| Compound | Space group | Case | Theory | Remark | Result |
|---|---|---|---|---|---|
| LaYAl2O6 | I-42m | +2.4% strain applied along the [110] axis | DFT (PBEsol) | - | V/N 10.6 Å³/atom |
| Mn2ZnHgSb4 | P-3m1 | - | DFT (PBEsol) | not the ground state | D_calc 8.377 g/cm^3; average nearest-neighbor distance 2.672 Å; length of lattice vector a 4.282 Å; lattice constant c 21.54 Å; avg. NN distance at the Mn site (8 neighbors) 2.695 Å |
| TaWS2Se2 | P3m1 | - | DFT (PBE) | doubtful: it includes the strain energy of another functional's geometry | formation energy -0.80 eV atom⁻¹ |
| Pt7NiGe3Si5 | Pm | (001) plane strained biaxially by +1.2% | DFT (PBEsol) | - | average DOS within approximately ±0.4 eV of the Fermi level 0.273 states/eV per atom; total energy per atom referenced to zero strain 3.329 meV per atom; mean in-plane stress (negative in compression) 3.010 GPa |